DFT results

c-Si, Te_Si-Au_Si pair, charge -1, atom: Au with 3 Si at 2.34 Å and 1 Te at 2.71 Å, part of the defect
functional: HSE06 ΔSCF on r2SCAN geometries
remark: such values missed their lab check, which had only other elements; the reference defect: the ground state's spin is unsure; one k-point can split like atoms by about 0.3 eV; the frozen core may make Au's shifts too large
Au 4f core-level binding energy shift relative to substitutional Au on the Si site in charge state -1: -0.92 eV